- Si, Sn_{Si}–N_{i} complex, charge 0, spin 1/2, about Cs symmetry, nucleus: Sn with 4 Si at 2.55 to 2.64 Å, part of the defect, 3.22 Å from the atom with the most spin: DD-PBE0 on HSE06 geometries (remark: sensitive to the k-mesh) net spin on the atom (in its Voronoi cell) 0.035 electrons